| compound | case | functional | remark | result |
|---|---|---|---|---|
| single Mo adatom on the W(110) surface whose outermost layer is one-quarter Cr | - | r²SCAN+rVV10 | not checked against measurements; the slab's magnetism may be an artefact; the added element's arrangement is assumed | activation energy for adatom hopping along the easiest direction 1.180 eV |
| Pt(111)/w-Al₀.₆₇Sc₀.₃₃N(0001)/Pt(111) capacitor in short circuit | 8 cation layers thick, ordered alloy with zigzag minority-cation chains, fcc Pt strained to match the film, abrupt interfaces, single domain, layers numbered from the interface the polarization points away from | r²SCAN+rVV10 | not checked against measurements | layer-resolved density of states at E_F for cation layer 7 0.0099 per eV per cation; layer-resolved density of states at E_F for cation layer 8 0.017 per eV per cation |